Task: estimate the PBEsol result for zirconium phosphide (ZrP2) (Pnma) (-1.5% strain along [010], no Poisson relaxation).
Answer: average nearest-neighbor distance 2.570 Å, min. P–1NN distance 2.351 Å and longest P bond length in the first coordination shell 2.782 Å

Task: estimate the PBEsol result for intermetallic Co3Au3Sn2 (R-3m) (at the lattice parameters of Co3Cu3Sn2).
Answer: average nearest-neighbor distance 2.418 Å and average Au-site bond length (14 nearest neighbors) 2.818 Å

Q: What does PBEsol give for a free-standing 2D crystal of Al3P2N?
A: The average nearest-neighbor distance is 1.958 Å, the thickness between the outermost atoms is 0.000 Å, the unit cell dimension a is 6.302 Å and the avg. 1NN shell distance (Al site) is 1.805 Å.

Task: estimate the PBE result for zirconium titanium oxide (ZrTiO4) (I41/amd) (+1.5% biaxial strain parallel to (100), zero out-of-plane strain).
Answer: average nearest-neighbor distance 1.876 Å, min. Ti–1NN distance 1.821 Å and longest Ti bond length in the first coordination shell 1.831 Å

Q: What does PBE+D3(BJ) give for 3R-WS2 (R3m) (-4.5% biaxial strain parallel to (0001), zero out-of-plane strain)?
A: The average nearest-neighbor distance is 2.379 Å, the min. W–1NN distance is 2.379 Å and the longest W bond length in the first coordination shell is 2.380 Å.

Task: estimate the PBE result for HfSi5N8 (Pm) (at the lattice parameters of GeSi5N8).
Answer: average nearest-neighbor distance 1.729 Å and average Hf-site bond length (4 nearest neighbors) 1.946 Å

Task: estimate the LDA result for a free-standing 2D crystal of ZrAsBr (uniaxially strained in-plane by -1.2%, normal to a shortest lattice vector).
Answer: average nearest-neighbor distance 2.648 Å, thickness between the outermost atoms 3.238 Å, min. Zr–1NN distance 2.565 Å, longest Zr bond length in the first coordination shell 2.829 Å and transverse in-plane strain ε_trans 0.280 %

Task: estimate the PBE result for K2Ge2CS (P3m1) (at the lattice parameters of K2Sn2CS).
Answer: average nearest-neighbor distance 2.636 Å and average Ge-site bond length (3 nearest neighbors) 2.380 Å

Task: estimate the PBEsol result for zinc-blende FeN (+1.6% strain along [110], no Poisson relaxation).
Answer: average nearest-neighbor distance 1.814 Å, min. Fe–1NN distance 1.814 Å and longest Fe bond length in the first coordination shell 1.821 Å

Task: estimate the PBE result for Fe2PdNiB2 (Fmm2) (on the lattice of Fe2CoNiB2).
Answer: average nearest-neighbor distance 2.125 Å and average Pd-site bond length (15 nearest neighbors) 2.488 Å

Task: estimate the PBEsol result for chromium titanium hafnium nitride (CrTiHfN3) (Imm2) (+2% biaxial strain parallel to (001), zero out-of-plane strain).
Answer: average nearest-neighbor distance 2.116 Å, min. Hf–1NN distance 2.175 Å and longest Hf bond length in the first coordination shell 2.220 Å

Task: estimate the LDA result for GaCuSeTe (I212121) (+3% biaxial strain parallel to (001), zero out-of-plane strain).
Answer: average nearest-neighbor distance 2.477 Å, min. Se–1NN distance 2.433 Å and longest Se bond length in the first coordination shell 2.497 Å